DFT results

Mo2F (#164) | r²SCAN | heat of formation: -0.4 eV atom⁻¹
Pb3InTe4 (#225) | r2SCAN+rVV10 | heat of formation: -0.4 eV atom⁻¹
ordered Sr2.5Ca0.5As2 (#43) | r2SCAN+rVV10 | heat of formation: -1.3 eV atom⁻¹
Nb2MoSiTe6 (#62) | r2SCAN+rVV10 | heat of formation: -0.5 eV atom⁻¹
LaAg3Zn2 (#191) | r²SCAN | heat of formation: -0.2 eV atom⁻¹
MnFe2Co3 (P-3m1) | r²SCAN | heat of formation: -0.2 eV atom⁻¹
Tb5YN4 (#164) | PBEsol | heat of formation: -1.4 eV atom⁻¹
ScTaBe7 (#166) | r²SCAN | heat of formation: -0.2 eV atom⁻¹
PbSnTeSe (#160) | HSE06+D3 | heat of formation: -0.4 eV atom⁻¹
ZnPt2O5 (Pmn21) | HSE06 | heat of formation: -0.7 eV atom⁻¹
SnGeSeS (Pmc21) | r2SCAN+rVV10 | heat of formation: -0.3 eV atom⁻¹
Cs2In2Sb2I (#71) | r2SCAN+rVV10 | heat of formation: -0.8 eV atom⁻¹
ScAlB2O6 (#15), treated as non-magnetic | r2SCAN+U | heat of formation: -3.2 eV atom⁻¹
Ag2Zr(PO4)2 (#147) | r2SCAN+rVV10 | heat of formation: -2.3 eV atom⁻¹
PdPb3Bi2 (#140) | optB86b-vdW | heat of formation: -0.1 eV atom⁻¹
Ta2Si4O13 (#150) | r²SCAN | heat of formation: -3.0 eV atom⁻¹